DFT results

compound & space group & theory & volume [Å3/atom] \\
\hline
Ta$_3$NbO$_6$ & P$\bar{1}$ & PET-OMAD-S (machine-learned potential) & 13 \\